oxygen vacancy (V_O) close to the interface between amorphous HfO$_2$ and amorphous In$_3$GaZn$_2$O$_8$, 2.9 Å into the amorphous In3GaZn2O8 from interface 1 by HISS (remark: one site in one model; one charge is only metastable; the glass itself may hold the carrier; includes a wider rearrangement of the stack; a lower structure may be missing; the same calculation in HSE06 missed its lab check) → (+2/+1) charge transition level above the a-In$_3$GaZn$_2$O$_8$ VBM 3.35 eV
wurtzite Al0.67Sc0.33N with La on 4.17% of the cation sites, stress-free, one quasi-random Al30Sc16La2N48 cell by r²SCAN+rVV10 → static relative permittivity ε$_r$ normal to c at constant strain 10.34, ε$_{zz}$ (static, z ∥ c) at constant strain 14.35
α-cristobalite SiO$_2$(101) with 4.9 Q³ silanols per nm², reaction OH* + aniline → NHPh* + H2O, 1.63 nm² cell, gas at 10 Pa by transition-state theory on optB88-vdW//r²SCAN+rVV10 (remark: r2SCAN+rVV10 missed its lab check on sticking probabilities) → activation energy for reaction out of the adsorbed state from the Arrhenius equation at 250 °C 1.61 eV, common logarithm of the forward reaction rate coefficient (per second, from the adsorbed state) at 250 °C -3.8, log10 of the backward rate constant (s⁻¹) at 250 °C 4.7, decadic logarithm of the reaction probability per incident molecule at 250 °C -13.2
the reaction Ir(acac)(CO)2* → Ir(acac)(CO)* + CO* on Ir(211), acac: acetylacetonate by optB88-vdW//rev-vdW-DF2 (remark: this method puts whole depositions too far uphill) → reaction energy with each species adsorbed separately -0.56 eV
W 3-atom cluster supported on TiN(111) with a complete NH layer occupying the next layer of N sites, unreacted with the surface by r²SCAN+rVV10 (remark: this method missed its lab check; rests on an intact structure that is metastable against reacting with the surface; an idealized termination) → energy of the heaped or upright form less the flat-lying form -3.29 eV
antipolar orthorhombic (Pbca) HfO2 with Zr on 25% of the cation sites, with the dopants filling adjacent cation planes in turn, normal to the polar phase's c axis, stress-free, Hf24Zr8O64 cell by GGA-PBEsol (remark: not checked against measurements) → relative energy with respect to the ferroelectric Pca2_1 phase -15.3 meV per formula unit
Re2Al (I4/mmm), Al vacancy by RPBE (remark: the same calculation in r2SCAN missed its lab check on diffusion in compounds) → effective defect formation energy in the stoichiometric compound at 300 °C 2.63 eV
B2 TiFe, r2SCAN structure by LAK + Boltzmann transport with a constant relaxation time (remark: the same calculation in r2SCAN missed its lab check on Hall coefficients for a constant mean free path) → ordinary low-field Hall coefficient R$_H$ at 295 K (negative for electrons) 8.63 ×10⁻¹⁰ m³/C
gas-phase reaction AuCl(thf) → AuCl + THF, thf: tetrahydrofuran by PBE0-D3(BJ) (remark: this method missed its lab check) → bond dissociation energy at 298 K (as an enthalpy) 132.1 kJ/mol, ΔS of reaction at T = 298 K and p = 1 bar 150 J/(mol K)
W (110), bare, reaction SiH3(NSi2H6) → SiH3* + NSi2H6*, 1.13 nm² cell by r²SCAN+rVV10 → d$_{TS}$(Si–N) of the bond cleaved in the reaction 2.63 Å, TS imaginary frequency (lower bound) 157 1/cm
reaction Cu(Me-amd)* → Cu* + Me-amd* on Cu(111), Me-amd: N,N'-dimethylacetamidinate by harmonic transition-state theory on r²SCAN+rVV10//rev-vdW-DF2 (remark: the same calculation in rev-vdW-DF2 missed its lab check on barriers; the saddle has no imaginary mode on a rigid slab) → log10 of the forward rate constant in s⁻¹ at 200 °C 10.7, log10 of the forward rate constant in s⁻¹ at 300 °C 11.0, log10 of the forward rate constant in s⁻¹ at 400 °C 11.3, log10 k$_b$ (s⁻¹ per site, unit coverages) at 300 °C 11.3, reactive sticking coefficient at 300 °C (log10) 0.0
the aqueous cleavage of the Si-O bond of SiH(OH)2-OSiH3 (a cluster model of hydrogen silsesquioxane) by acid hydrolysis with H3O⁺, 3 further explicit waters, etchant at 1 mol/L, associative path by ωB97M-V/SMD//B3LYP-D4 (remark: this method missed its lab check; probably too high, as the hydronium must stay beside the bond) → ΔE$_{el}$(separated reactants → reactant complex) -36.9 kJ/mol, TS1 electronic energy relative to infinitely separated reactants (Si-O bond forming, H transferring) 15.5 kJ/mol, electronic energy of the adduct intermediate relative to the separated reactants 12.9 kJ/mol, electronic energy ΔE$_{el}$ of the second TS (H transfer with rupture of the Si–O bond) referenced to the infinitely separated reactants 21.2 kJ/mol, electronic energy of the product complex relative to the isolated reactants -20.1 kJ/mol
N$_2$H$_4$(ads) on surface-fluorinated wurtzite-structure ZnO(10$\bar{1}$0) with 11.9 F per 100 Å², coverage 0.75 per nm², intact by r²SCAN+rVV10 (remark: not checked against measurements; the surface is metastable, as it has a lower form; a bond of the surface opens) → E$_{slab}$+ads − E$_{slab}$ − E$_{ads}$,free -2.06 eV
amorphous Ga2O3, Ga atom (bonded to 4 O at 1.81 to 1.86 Å), defect-free, quenched sample 3 by r²SCAN (remark: such values missed their lab check; a learned potential made the glass; the sign means little, as η is near 1) → ⁷¹Ga quadrupole coupling constant (C_Q) 17.3 MHz, η (EFG) 0.94
an isolated pair of neutral Ca and In atoms, lowest electronic state found, spin-unrestricted by scalar-relativistic Hartree-Fock (remark: unlike r2SCAN's) → net number of unpaired electrons at 0.45 Å 3, net number of unpaired electrons at 1.3 Å 3, net number of unpaired electrons at 1.4 Å 3
amorphous In-Zn mixed oxide with a molar In-to-Zn ratio of 1:3, O atom (bonded to 3 In and 1 Zn at 1.98 to 2.31 Å), defect-free, quenched sample 2 by HSE06 on r²SCAN geometries (remark: such values missed their lab check; a learned potential made the glass; the sign means little, as η is near 1) → ¹⁷O quadrupolar coupling constant C_Q 1.62 MHz